1. AlMo (space group R-3m): EAM (force field) (remark: doubtful: it relaxed to a cell whose proportions differ from the given one's by over 8%) structural energy difference relative to the C2/m form -59.37 meV atom⁻¹
2. FePdNi (space group I4mm, tetragonal): r²SCAN+rVV10 (remark: doubtful: it includes the strain energy of another functional's geometry) structural energy difference relative to the C2/m form 12.68 meV atom⁻¹